Calculated properties

TiZrSe2Te2 in Pm, P on the Se site (next to 2 Ti and 1 Zr), 1 in 8 | PBE+D3(BJ) | density of states within about 0.4 eV of the Fermi level: 0.338 states/eV per atom
Li in Cmcm | revPBE | density of states within about 0.4 eV of the Fermi level: 0.465 states/eV per atom